| Crystal | Symmetry | System | Theory | Remark | Result |
|---|---|---|---|---|---|
| Ni7Pd | Fm-3m | - | AM05 | - | density of states within about 0.2 eV of the Fermi level 1.656 states/eV per atom; spin polarisation near the Fermi level -79.90 %; largest spin moment on one atom 0.708 μB |
| NbSe2 | - | 2D slab, isotropic in-plane strain of +2.4% | GFN1-xTB (tight binding) | - | density of states within about 0.2 eV of the Fermi level 1.609 states/eV per atom; energy relative to the unstrained cell 6.563 meV/atom; mean in-plane stress, positive in tension 1.324 N/m |
| InAuO | P4/mmm | - | DFT (PBE) | doubtful: it relaxed to a cell whose proportions differ from the given one's by over 8% | density of states within about 0.2 eV of the Fermi level 0.283 states/eV per atom; mean Fermi velocity 5.322 10⁵ m/s |
| MnFeB8 | P2/m | under +1.5% shear between [100] and [010] | DFT (PBE) | - | density of states within about 0.2 eV of the Fermi level 0.191 states/eV per atom; spin polarisation near the Fermi level -12.06 %; largest spin moment on one atom 0.504 μB; energy relative to the unstrained cell 1.066 meV/atom; shear stress 3.142 GPa |